Simulation summary

Formula; Symmetry; Theory; Result
Ce2PdS4; Fdd2; r2SCAN; energy offset ΔE to the next same-spin valence band 0.35 eV
LiBiCu2O4; P4/nmm; r2SCAN; energy offset ΔE to the next same-spin valence band 0.37 eV
TlBa2Cr2F11; I4/mmm; r2SCAN+U; energy offset ΔE to the next same-spin valence band 0.00 eV
NaFeI4; I-4; r2SCAN+U+rVV10; energy offset ΔE to the next same-spin valence band 0.00 eV
Ag2CuNiF6; P21/c; r2SCAN+U; energy offset ΔE to the next same-spin valence band 0.08 eV
SrLa7Cu3ZnO16; P1; r2SCAN; energy offset ΔE to the next same-spin valence band 0.01 eV
Fe4O(PO4)2; P21/c; r2SCAN+U; "energy offset ΔE to the next same-spin valence band 0.00 eV; energy separation between the spin-up and spin-down valence-band maxima 0.43 eV"
NaPdUS3; Cmcm; r2SCAN; energy offset ΔE to the next same-spin valence band 0.00 eV
ZrBr2; P-1; r2SCAN+rVV10; energy offset ΔE to the next same-spin valence band 0.02 eV
CuCdPdO4; Imma; r2SCAN; energy offset ΔE to the next same-spin valence band 0.00 eV
Cs2OsH7; C2/c; r2SCAN; energy offset ΔE to the next same-spin valence band 0.03 eV
Rb2TlCrBr6; P21/c; r2SCAN+U+rVV10; energy offset ΔE to the next same-spin valence band 0.00 eV
Li4RuSbO6; C2; r2SCAN; energy offset ΔE to the next same-spin valence band 0.15 eV
K2Na2Gd4Nb2O13; C2/c; r2SCAN; energy offset ΔE to the next same-spin valence band 0.00 eV
paraelectric hexagonal YMnO3; P63/mmc; r2SCAN+U; energy offset ΔE to the next same-spin valence band 0.00 eV
K3Cr2P3S12; P21/c; r2SCAN+rVV10; energy offset ΔE to the next same-spin valence band 0.00 eV